1. B1 Cu1 Sc1 (space group Cmcm, orthorhombic), (100) surface plane, slab thickness = 6.8 Å: GAM (remark: doubtful: it includes the strain energy of another functional's geometry) surface formation energy 2.22 J m⁻²
2. As1 Hf2 P1 (space group P63/mmc, hexagonal), neutral As-on-P antisite defect (As_P), 32-atom host supercell, chemical potentials taken from the elemental phases: SOGGA11 ΔEf 0.71 eV
3. GaAl2AsSb2 (space group P3m1), S substituting for As (next to 4 Al), 1 in 8: N12 (remark: doubtful) cell spin magnetic moment 0.329 μB, largest local spin magnetic moment μ_spin 0.011 μB
4. Ru1 Ta6 V1 (space group I4/mmm, tetragonal), substitutional W on the vanadium site (W_V), 1-in-4 replacement: r2SCAN+rVV10 electronic density of states near the Fermi level (within about 0.4 eV) 0.859 states/eV per atom
5. S3 Se1 V4 (space group Pm, monoclinic): PBEsol atomic volume 13.6 Å^3/atom
6. Fe1 Nb1 P1 (space group Pnma, orthorhombic), (010) surface plane, slab thickness = 7.1 Å: PBEsol ⟨dNN⟩ 2.324 angstrom, film thickness t from the outermost nuclear positions 5.493 angstrom, minimum nearest-neighbour distance 2.206 angstrom
7. Cu1 Ni4 (space group I4/mmm, tetragonal): LDA total magnetic moment per atom 0.42 μ_B/atom
8. Ir1 Si2 Ti2 (space group C2/m, monoclinic), (010) surface plane, slab thickness = 7.7 Å: MGGAC electronic density of states near the Fermi level (within about 0.2 eV) 0.733 states/eV per atom